Computed values

rev-vdW-DF2 gives CF$_2$C(O)CHC(CF$_3$)O(ads) → CF$_3$C(O)CHC(CF)O(ads) + F(ads) on the Ru(0001) surface a C-F distance in the transition state (breaking bond) of 1.94 Å, a magnitude of the transition state's imaginary frequency (rigid slab) of 270 cm-1, a net Bader charge on the adsorbate in the transition state of -1.47 e and a zero-point correction to the forward barrier of -0.05 eV.